First-principles data

wurtzite ZnO, sulfur–nitrogen complex (S_O–N_O), charge +2, spin 1/2, about C1 symmetry, nucleus: Zn with 3 O at 1.91 to 1.95 Å and 1 S at 2.38 Å, 3.3 Å from the atom with the most spin by r²SCAN on HSE06 geometries (remark: the isotropic part lacks core polarization) -> isotropic ⁶⁷Zn hyperfine coupling a -7.66 MHz, axial ⁶⁷Zn hyperfine coupling b (A∥ = a + 2b) 2.96 MHz